DFT results

formula, symmetry, method, electron effective mass [mₑ]
Sn2GeZnSe4, Pm, HSE, 0.35
sodium aluminum sulfide NaAlS2, P-3m1, GGA-PBEsol, 0.46